DFT results

When the reaction Mg* + CH3CN(g) → Mg(CH3CN)* at a top Mg atom (originally bonded to 5 F) on MgF2(110) (1.58 nm² cell) is calculated with RPBE//r²SCAN+rVV10 (remark: not checked against measurements), the reaction energy ΔE for taking up the ligand is -0.60 eV.
When the reaction Ga(hfac)2* + F* + Hhfac(g) → Ga(hfac)3* + HF(g) at a top Ga atom (originally bonded to 6 F) on sixfold-coordinated site on GaF3(01-12) (periodic surface cell, 2.01 nm² in area) is calculated with rev-vdW-DF2//r²SCAN+rVV10 (remark: not checked against measurements; a state may be metastable), the reaction energy ΔE for taking up the ligand is 1.06 eV.
We ran RPBE//r²SCAN+rVV10 on the reaction Ga(THF)* + THF(g) → Ga(THF)2* at a top Ga atom (originally bonded to 3 F and 2 O) on β-Ga2O3(010) slab with a fluorinated surface holding 11.6 F per nm² (periodic surface cell, 1.37 nm² in area) (remark: not checked against measurements; a state may be metastable; the surface is metastable, as it has a lower form) and found that its reaction energy ΔE for taking up the ligand is 0.40 eV.
When the reaction La(C2H5)* + Cl* + C2H6(g) → La(C2H5)2* + HCl(g) at a top La atom (originally bonded to 8 Cl) on (10-10) facet of LaCl3 (periodic surface cell, 1.96 nm² in area) is calculated with HSE06-D3(BJ)//r²SCAN+rVV10 (remark: not checked against measurements), the reaction energy ΔE for taking up the ligand is 2.95 eV.
When the reaction Sc(NH2)* + F* + NH3(g) → Sc(NH2)2* + HF(g) at a top Sc atom (originally bonded to 5 F) on ScF3(100) at its fivefold site (1.62 nm² cell) is calculated with r²SCAN+rVV10 (remark: not checked against measurements; includes a rearrangement of the surface), the reaction energy ΔE for taking up the ligand is 1.25 eV.
We ran ωB97M-V//r²SCAN+rVV10 on the reaction Zr(CH3)2* + F* + CH4(g) → Zr(CH3)3* + HF(g) at a top Zr atom (originally bonded to 6 F; already out on the surface, 6.4 Å from its lattice site) on m-ZrO2(-111) fluorinated to 18.0 F per nm² (restructured surface, 1.33 nm² supercell) (remark: not checked against measurements; includes a rearrangement of the surface; the last uptake includes an O atom's return to its site; the surface has many rebuilt forms, and lower ones may exist; the surface is metastable, as it has a lower form) and found that its reaction energy ΔE for taking up the ligand is 2.42 eV.
We ran RPBE//r²SCAN+rVV10 on the reaction Mg(CNCH3)* + CNCH3(g) → Mg(CNCH3)2* at a top Mg atom (originally bonded to 5 Cl) on MgCl2(10-14) (1.56 nm² cell) (remark: not checked against measurements; a state may be metastable) and found that its reaction energy ΔE for taking up the ligand is 0.17 eV.
When the reaction Cr(CH3COO)2* + CH3COOH(g) → Cr(CH3COO)3* + H* (on O) at a top Cr atom (originally bonded to 5 O) on bare Cr2O3(01-12) surface (periodic surface cell, 1.32 nm² in area) is calculated with HSE06-D3(BJ)//r²SCAN+rVV10 (remark: not checked against measurements; a state may be metastable; the last uptake includes an O atom's return to its site), the reaction energy ΔE for taking up the ligand is -2.40 eV.
When the reaction Ga* + F* + HCOOH(g) → Ga(HCOO)* + HF(g) at a top Ga atom (originally bonded to 3 N and 3 F) on GaN (0001) slab carrying 0.75 F per top Ga (periodic surface cell, 1.40 nm² in area) is calculated with r²SCAN+rVV10 (remark: not checked against measurements; the polar slab has an unscreened field), the reaction energy ΔE for taking up the ligand is -1.40 eV.
When the reaction Ni(OCH3)* + Cl* + CH3OH(g) → Ni(OCH3)2* + HCl(g) at the added Ni atom (originally bonded to 4 Cl) on NiCl2(10-14) with one added NiCl2 unit (periodic surface cell, 1.44 nm² in area) is calculated with r²SCAN+rVV10 (remark: not checked against measurements), the reaction energy ΔE for taking up the ligand is 0.30 eV.
We ran ωB97M-V//r²SCAN+rVV10 on the reaction Zr(OCH3)2* + F* + Si(CH3)3(OCH3)(g) → Zr(OCH3)3* + SiF(CH3)3(g) at a top Zr atom (originally bonded to 6 F) on beta-ZrF4 (-111) (periodic surface cell, 1.80 nm² in area) (remark: not checked against measurements; a state may be metastable) and found that its reaction energy ΔE for taking up the ligand is -0.15 eV.
We ran rev-vdW-DF2//r²SCAN+rVV10 on the reaction Al* + CH3CN(g) → Al(CH3CN)* at the added Al atom (originally bonded to 5 F) on α-AlF3(01-12) with one added AlF3 unit (1.92 nm² cell) (remark: not checked against measurements; a state may be metastable) and found that its reaction energy ΔE for taking up the ligand is -0.84 eV.